In experiments on Ar (solid), the band gap is 14.2 eV (ionization to conduction band bottom). Within HSE06+D3, body-centered cubic argon is found to have a computed E<sub>gap</sub> of 10.19 eV. Ag<sub>4</sub>BiSn (F-43m) was studied in WC, where its density of electronic states g(E) within roughly 0.2 eV on either side of the Fermi level equals 0.364 states/eV per atom. Within DFT (LDA), BiBr<sub>6</sub>CsSn (P-31c) is found to have an orientationally averaged effective hole mass (harmonic average) of 7.984 m_0. Within vdW-DF-cx, CdI<sub>2</sub>O<sub>2</sub>Pb<sub>2</sub> (C2/m) is found to have a formation energy per atom of -1.30 eV/atom. Within DFT-r2SCAN, Ag<sub>3</sub>SnSr<sub>4</sub> (Pmm2) (under biaxial strain of +3% in the (001) plane, other dimensions fixed) is found to have a computed E<sub>gap</sub> of 0.00 eV. Within DFT-PBEsol, Cu<sub>2</sub>Ga<sub>4</sub>Pd<sub>2</sub>Y<sub>3</sub> (Cm) (+1.5% (001) biaxial strain) is found to have a computed E<sub>gap</sub> of 0.00 eV. Ba<sub>3</sub>O<sub>7</sub>Sc<sub>2</sub> (I4/mmm) was studied in SCAN+rVV10 (remark: doubtful: the average over energy may be far from the value at the Fermi level itself, and can even change the other way), where its density of electronic states g(E) within roughly 0.4 eV on either side of the Fermi level equals 0.940 states/eV per atom. Within GAM, CaTcF6 (Fm-3m) is found to have a volume per atom of 18.7 Å³ per atom. Within vdW-DF3-opt2, N<sub>2</sub>O<sub>3</sub>Sc<sub>6</sub> (C2/m) is found to have a volume per atom of 12.2 Å³ per atom. Ag<sub>7</sub>Au<sub>3</sub> (C2/m) was studied in DFT-HSE06, where its volume per atom equals 17.6 Å³ per atom. Within DFT-PBEsol, AgIn<sub>2</sub>Ni<sub>2</sub> (P3m1) is found to have a density of electronic states g(E) within roughly 0.2 eV on either side of the Fermi level of 0.572 states/eV per atom, a modulus of rigidity (Hill average) of 37.62 GPa, an isotropic Young's modulus in the Voigt–Reuss–Hill (VRH) scheme of 101.9 GPa, an elastic stiffness coefficient c<sub>11</sub> of 170.1 GPa, an elastic stiffness coefficient c<sub>12</sub> of 105.3 GPa and an elastic stiffness coefficient c<sub>13</sub> of 70.93 GPa. Cu2ZnPbSe4 (I-42m) was studied in SevenNet-0 (machine-learned potential), where its volume per atom equals 24.8 Å³ per atom.